{"compound": "wet-etch step in which HF in water breaks the Ge-O bond of the GeO₂ cluster model Ge(OH)F₂-OGe(OH)₃", "system": "3 further explicit waters, etchant at 1 mol/L, associative path", "method": "r2SCAN-D4/SMD//B3LYP-D4", "remark": "this method missed its lab check; in ωB97M-V/SMD it lies below a neighboring minimum, so is no barrier from that side", "Gibbs free energy difference ΔG at 25 °C of transition state 1 (Ge-F formation accompanied by H transfer) with respect to the sum of the isolated reactants [kJ mol⁻¹]": 8.0, "ΔG‡ for H transfer via TS3 measured from the separated reactants at 25 °C [kJ mol⁻¹]": -27.5, "Gibbs free energy change at 25 °C from the separated reactants to transition state 4 (H-transfer step) [kJ mol⁻¹]": -20.0}
{"compound": "clean Ru(0001)", "system": "inhibitor layer of hexamethyldisilazane (bound by SiMe3(NHSiMe3) → Si2C6H18N* + ½ H2), 1.57 nm² cell", "method": "rev-vdW-DF2//r2SCAN+rVV10", "remark": "r2SCAN+rVV10 missed its lab check on layers' densities and losses; its electronic state is in doubt", "reaction energy per added molecule from 1.9 to 2.5 per nm² [eV]": -0.26}